First-principles data

Calculations on Pt5Li4 (I4/mmm) with PBEsol yield a mean atomic volume of 14.2 Å³/atom.

With r²SCAN, we obtain for BaCaCdSb2 (Cmc21) a mean atomic volume of 33.5 Å³/atom.